DFT results

SnSi$_3$C$_4$ (P3m1) / PET-OMat-S (machine-learned potential) / atomic volume: 11.9 Å³ per atom
Sc$_2$TiSiO$_7$(010) surface (Cm), 13.0 Å film / PBE (remark: doubtful: it includes the strain energy of another functional's geometry) / specific surface energy: 1.26 J m-2
TaNbS$_2$Te$_2$ (P$\bar{6}$m2) / PBE+D3(BJ) / a: 3.378 Å / unit-cell parameter c: 13.11 Å
face-centered cubic Tc(001) surface, 3.9 Å film / PBE / specific surface energy: 2.82 J m-2